Computed values

r²SCAN run on TaNbAs2 (space group Imm2) finished: elastic modulus c11 = 302 GPa, elastic modulus c12 = 147 GPa, elastic modulus c13 = 120 GPa, elastic modulus c22 = 306 GPa, elastic modulus c23 = 118 GPa, elastic modulus c33 = 251 GPa
r²SCAN run on Pb2MgEu (space group P4/mmm) finished: width of the hyperbolic region = 0.00 eV, mean interband ε″ (800–2500 nm) = 58
r²SCAN run on PrCo9Si4 (space group I4/mcm) finished: mean atoms-in-molecules (AIM) basin volume for Pr = 17.9 Å³, mean atoms-in-molecules (AIM) basin volume for Co = 11.6 Å³, mean atoms-in-molecules (AIM) basin volume for Si = 12.4 Å³
r2SCAN+rVV10 run on ZrAg2Cs2S4 (space group P4_2/mcm) finished: nearest-neighbour Zr–S distance = 2.42 Å, nearest-neighbour Ag–S distance = 2.59 Å, nearest-neighbour Cs–S distance = 3.66 Å
r²SCAN run on InV2 (space group I4/mmm) finished: unscreened plasma energy of the conduction electrons = 2.75 eV, lowest bare plasma energy over all polarisations = 1.19 eV, lowest-energy plasmon = 13.88 eV, solar energy absorption of an opaque layer = 48 %, visible light transmittance of a 10 nm film = 16 %, width of the hyperbolic region = 0.07 eV
r²SCAN run on ordered SnAs0.8P0.2 (space group I4/mmm) finished: orbital-resolved DOS at E_F for Sn 5s (eV⁻¹ per Sn atom) = 0.13, orbital-resolved DOS at E_F for Sn 5p (eV⁻¹ per Sn atom) = 0.20, orbital-resolved DOS at E_F for As 4s (eV⁻¹ per As atom) = 0.025, orbital-resolved DOS at E_F for As 4p (eV⁻¹ per As atom) = 0.25, orbital-resolved DOS at E_F for P 3p (eV⁻¹ per P atom) = 0.27
r2SCAN+U run on LiMnVF6 (space group P321) finished: formation enthalpy = -3.1 eV atom⁻¹
r²SCAN run on AlSc2Y (space group P4/mmm) finished: magnetization M = 0.4 μB per atom